Calculated properties

optB86b-vdW predicts that 3R-CaGe2 (R-3m) has a ρ of 4.32 g/cm³, a decomposition energy (negative if stable) of -38 meV atom⁻¹ and a DOS at the Fermi level of 0.17 per eV per atom.
r2SCAN gives Ni<sub>5</sub>Ir (C2/m, #12) a ρ of 11.92 g/cm³, a decomposition energy (negative if stable) of 15 meV atom⁻¹, a cohesive energy per atom of 5.03 eV per atom and a DOS at the Fermi level of 1.09 per eV per atom.
r2SCAN gives half-Heusler LiAuSb a ρ of 8.34 g/cm³, a decomposition energy (negative if stable) of 158 meV atom⁻¹, a cohesive energy per atom of 2.84 eV per atom and a DOS at the Fermi level of 0.40 per eV per atom.
r²SCAN+D4 gives Nb2AsS10 (P21212) a ρ of 2.87 g/cm³ and a decomposition energy (negative if stable) of 28 meV atom⁻¹.
r2SCAN predicts that BaCaAg (P2<sub>1</sub>/c, #14) has a ρ of 4.14 g/cm³, a decomposition energy (negative if stable) of 32 meV atom⁻¹, a cohesive energy per atom of 2.51 eV per atom and a DOS at the Fermi level of 0.95 per eV per atom.
PBEsol predicts that ordered Hf<sub>0.25</sub>Zr<sub>0.75</sub>N (R-3m, #166) has a ρ of 9.02 g/cm³, a decomposition energy (negative if stable) of 15 meV atom⁻¹ and a DOS at the Fermi level of 0.31 per eV per atom.
r2SCAN predicts that SrCdIn (C2/m) has a ρ of 5.95 g/cm³, a decomposition energy (negative if stable) of 10 meV atom⁻¹, a cohesive energy per atom of 2.27 eV per atom and a DOS at the Fermi level of 0.41 per eV per atom.
r2SCAN predicts that Sr<sub>2</sub>Au<sub>3</sub>Sb (Fmmm, #69) has a ρ of 9.12 g/cm³, a decomposition energy (negative if stable) of 43 meV atom⁻¹, a cohesive energy per atom of 3.58 eV per atom and a DOS at the Fermi level of 0.33 per eV per atom.